DFT results

- clean (100) surface of copper, surface Cu atom (bonded to 8 Cu, and to O of the adsorbate; 0.1 Å above the adsorbate-free surface's top heavy atom) beside intact adsorbed N2O, coverage 0.99 per nm²: PBEsol ΔSCF on r²SCAN+rVV10 geometries (remark: at best metastable, as a reacted form is lower) Cu 2p3/2 core-level binding energy relative to E_F (calibrated against one experimental peak) 932.33 eV, Cu 2p3/2 chemical shift referenced to the substrate's own Cu 2p3/2 line -0.48 eV